Simulation summary

According to r²SCAN, GeV₄Te₄S₄ [F4̄3m] has a net magnetization of 0.00 μB/atom.
At the r2SCAN+U level, SrFeSbO₅ [Pbam] shows a net magnetization of 0.00 μB/atom.
At the r²SCAN level, Sc2TeSe2 [Immm] shows a net magnetization of 0.00 μB/atom.
At the r²SCAN level, CaAlSiO₄(OH) [P2₁2₁2₁] shows a net magnetization of 0.00 μB/atom.
According to r²SCAN, Ba₄Nd₂Cu₆O₁₃ [Fmmm] (remark: 4f moments left out) has a net magnetization of 0.00 μB/atom.
According to r²SCAN, CaPd5 [P6/mmm] has a net magnetization of 0.00 μB/atom.
According to r²SCAN, Sc₃Co₂Al₉ [Immm] has a net magnetization of 0.00 μB/atom.
At the r2SCAN+rVV10 level, Zr₅Te₄ [I4/m] shows a net magnetization of 0.00 μB/atom.
According to r2SCAN+rVV10, YAsS₄ [P1̄] has a net magnetization of 0.00 μB/atom.
At the r²SCAN level, PbNb₆S₈ [P3̄] shows a net magnetization of 0.00 μB/atom.
At the HSE06 level, Ni4TiGeO8 [R3m] shows a net magnetization of 0.00 μB/atom.
According to r2SCAN+rVV10, AgIn₂SbTe₂ [I4̄m2] has a net magnetization of 0.00 μB/atom.
At the r²SCAN level, Co2Al3 [I4/mmm] (remark: the magnetic order is undecided) shows a net magnetization of 0.00 μB/atom.
At the r²SCAN level, TaNb₅ [Cmmm] shows a net magnetization of 0.00 μB/atom.
At the r2SCAN+rVV10 level, PbTe [P63/mmc] shows a net magnetization of 0.00 μB/atom.
According to r2SCAN+rVV10, SiAs₄Se₈ [F4̄3m] has a net magnetization of 0.00 μB/atom.
According to r²SCAN, Zr₄TiN₅ [I4/m] has a net magnetization of 0.00 μB/atom.
At the r²SCAN level, CaCo₂B₂ [I4/mmm] shows a net magnetization of 0.00 μB/atom.
According to r²SCAN, BaCd₄Ge₃ [P4/mmm] has a net magnetization of 0.00 μB/atom.
At the r²SCAN level, Dy₂Ni₂Al [Immm] (remark: 4f moments left out) shows a net magnetization of 0.00 μB/atom.
At the r²SCAN level, HoCoAl₂ [Cmcm] (remark: 4f moments left out) shows a net magnetization of 0.00 μB/atom.
At the r²SCAN level, Ca₃Ta₅O₁₅ [P4/mbm] shows a net magnetization of 0.00 μB/atom.
At the r²SCAN level, Ti4TaC4 [C2/m] shows a net magnetization of 0.00 μB/atom.
According to r²SCAN, K₂Mg₃H₈ [Cmmm] has a net magnetization of 0.00 μB/atom.